According to DFT-r2SCAN, intermetallic SrCa₂LaCo (space group #123) has a volume of 37 Å³ per atom.
At the DFT-r2SCAN level, intermetallic YPd₂Ga₅ (space group #71) shows a volume of 18 Å³ per atom.
According to r2SCAN+U, GaTiF₆ (gallium titanium fluoride) (space group #2) has a volume of 13 Å³ per atom.
At the DFT-r2SCAN level, intermetallic BaCaMg (space group #107) shows a volume of 42 Å³ per atom.
At the DFT-r2SCAN level, NaBa₃Sm₃Si₆O₂₀ (space group #40) shows a volume of 15 Å³ per atom.
According to DFT-r2SCAN, ScNi₂RuB (scandium nickel ruthenium boride) (space group #123) has a volume of 12 Å³ per atom.
At the DFT-r2SCAN level, LaRh4Se8 (space group R-3m) shows a volume of 24 Å³ per atom.
According to r2SCAN+rVV10, CaZn2Cl6 (space group C2/m) has a volume of 26 Å³ per atom.
At the DFT-r2SCAN level, Ti₄GeAs₇ (space group #6) shows a volume of 17 Å³ per atom.
According to r2SCAN+U, ZnNiFeO(PO₄)₂ (space group #62) has a volume of 11 Å³ per atom.
At the DFT-r2SCAN level, intermetallic Ba₂Rh₃ (space group #64) shows a volume of 24 Å³ per atom.
According to r2SCAN+rVV10, C₁₆H₁₅NO₈ (space group #2) has a volume of 9 Å³ per atom.
At the DFT-r2SCAN level, BaAg2Bi2O6 (space group C2/m) shows a volume of 20 Å³ per atom.
At the r2SCAN+rVV10 level, C₈H₁₄Cl₂N₂O₂Pd (space group #2) shows a volume of 10 Å³ per atom.
According to DFT-r2SCAN, Bi₂TiO₅ (bismuth titanium oxide) (space group #36) has a volume of 16 Å³ per atom.
According to DFT-r2SCAN, monoclinic CoGe (space group #12) has a volume of 13 Å³ per atom.